Simulation summary

crystal, space group, method, result
LaAl₁₁SiO₁₇N₂, "Cmc2₁, No. 36", DFT-r2SCAN, density 4.31 g/cm³; cohesive energy 6.42 eV/atom
CdSnCl₆, "R3̄, No. 148", r2SCAN+rVV10, computed band gap 2.53 eV